Simulation summary

According to HSE06 on r2SCAN geometries, a Zn atom (bonded to 4 O; to 5 O without the defect; 2.51 Å from the defect) at an O vacancy holding one H (charge +1; as H on metal; the missing O was bonded to 1 In, 2 Ga and 1 Zn; nearest metals Ga at 1.9 Å, Ga at 2.2 Å, In at 2.3 Å, Zn at 2.5 Å and Ga at 3.0 Å) in a-InGaZnO4 at a low density of 4.75 g/cm³ (remark: such values missed their lab check; a learned potential made the glass) has a quadrupole coupling C_Q of ⁶⁷Zn of -23.1 MHz.